Simulation summary

crystal  symmetry  method  result
SrHf4(AsO4)6  R-3  r2SCAN shifted to the HSE06 gap  ordinary refractive index at 589 nm 1.71; n_c(589 nm) 1.72
Ba2Cu2SeSF2  P4mm, tetragonal  r2SCAN shifted to the HSE06 gap  ordinary refractive index at 589 nm 2.45; n_c(589 nm) 2.26
Tl3Ce3PaS8  R-3m, rhombohedral  r2SCAN+rVV10 shifted to the HSE06 gap  ordinary refractive index at 589 nm 2.40; n_c(589 nm) 2.44
RbTlSe  P21/m, monoclinic  r2SCAN+rVV10 shifted to the HSE06 gap  n (λ = 589 nm, E at 37° to c) 2.62; refractive index n_b at 589 nm 2.71; refractive index at 589 nm in a direction 13° from the a axis 2.78
AgCrF6  P-1  r2SCAN+U+rVV10 shifted to the HSE06 gap  n(589 nm) at 4° from the b axis 2.06; n (λ = 589 nm, E at 43° to c) 2.14; refractive index at 589 nm in a direction 58° from the a axis 2.34
Sr2Ge2Se5  P21/c, monoclinic  r2SCAN+rVV10 shifted to the HSE06 gap  n (λ = 589 nm, E at 6° to c) 2.88; refractive index n_b at 589 nm 2.90; refractive index (589 nm, nearly ⊥ bc plane) 2.98
KFe(HPO3)2  P63mc, hexagonal  r2SCAN+U shifted to the HSE06 gap  ordinary refractive index at 589 nm 1.74; n_c(589 nm) 1.66
TlMoCl6  R-3m, rhombohedral  r2SCAN+U+rVV10 shifted to the HSE06 gap  ordinary refractive index at 589 nm 2.87; n_c(589 nm) 2.53
Y2MgS4  Pnma  r2SCAN shifted to the HSE06 gap  index of refraction along a at a wavelength of 589 nm 2.32; refractive index n_b at 589 nm 2.34; n_c(589 nm) 2.30
Ba2SrCu3F14  C2/c, monoclinic  r2SCAN shifted to the HSE06 gap  refractive index n_b at 589 nm 0.27; n (λ = 589 nm, E at 39° to c) 0.32; refractive index at 589 nm in a direction 42° from the a axis 1.69
HoP5O14  C2/c  r2SCAN shifted to the HSE06 gap  index of refraction for 589 nm light polarized perpendicular to the bc-plane 1.59; refractive index n_b at 589 nm 1.61; n_c(589 nm) 1.62
V4S9Br4  P4/nmm, tetragonal  r2SCAN+rVV10 shifted to the HSE06 gap  ordinary refractive index at 589 nm 3.00; n_c(589 nm) 2.36